Within r2SCAN+rVV10, cubic SnTl$_{2}$Cl$_{6}$ (#225) is found to have a modulus of elasticity in shear of 12 GPa and an E-modulus of 30 GPa.
orthorhombic In$_{5}$Ni$_{3}$Tm$_{2}$ (#36) was studied in r2SCAN, where its modulus of elasticity in shear equals 30 GPa and its E-modulus equals 82 GPa.
hexagonal Nb$_{5}$N$_{6}$ (#193) was studied in r2SCAN, where its modulus of elasticity in shear equals 166 GPa and its E-modulus equals 419 GPa.
Within r2SCAN+rVV10, orthorhombic SrO$_{2}$H$_{2}$ (#62) is found to have a modulus of elasticity in shear of 24 GPa and an E-modulus of 62 GPa.